{"compound": "the second intermediate in the aqueous cleavage of the Hf-O bond of Hf(OH)3-OHf(OH)3 (a cluster model of HfO2) by HF2⁻", "system": "2 further explicit waters, etchant at 1 mol/L, a path on which the metal first binds the new group; at this point: with the bond whole and a new group other than water on the metal", "method": "B3LYP-D4/C-PCM", "Hf-O distance (bond to the leaving group) [Å]": 2.147, "Hf-F distance (new bond) [Å]": 2.004, "angle between the new bond and the bond to the leaving group [degrees]": 179}